First-principles data

crystal	space group	theory	shortest interatomic distance involving V [Å]
LuVO4	P2/c	GGA-PBEsol	1.711